Simulation summary

Cu2SnTe3 (Cc) by DFT-r2SCAN => mean bond length between the Te site and its 4 nearest neighbours 2.660 Å